When In2Ga3AlP6 [Pmm2, orthorhombic] is calculated with optB88-vdW, the computed minimum direct band gap is 1.137 eV.
We ran rev-vdW-DF2 on monoclinic AlNbO4 [C2/m] and found that its computed minimum direct band gap is 3.825 eV.
We ran r2SCANh on KRbIn2As2O [Cm, monoclinic] (strained +2.25% in shear between [010] and [100]) and found that its computed minimum direct band gap is 1.693 eV, its strain energy per atom is 0.875 meV/atom and its shear stress τ is 0.466 GPa.
When TlBiCl6 [P312, trigonal] (cell parameters taken from InBiCl6) is calculated with MN12-SX, the computed minimum direct band gap is 3.431 eV.